DFT results

IGZO [P2/m], substitutional Pt impurity at the Ga site (Pt_Ga), Ga and Zn ordered in rows, charge 0, spin 1/2, about Cs symmetry, nucleus: O with 2 Zn at 1.97 Å, 1 Ga at 2.02 Å and 1 Pt at 2.18 Å, 2.18 Å from the atom with the most spin / hybrid DFT (HSE06) / local p-channel spin population (PAW-sphere projection): 0.199 electrons